Calculated properties

compound  case  method  remark  segregation energy from its most stable site in bulk Ir (negative if bound) (most stable site) [eV]
N in fcc Ir (at the Σ3 (111)[1-10] coherent twin STGB)  1.3 at/nm² of solute  RPBE  the same calculation in r2SCAN missed its lab check  -0.07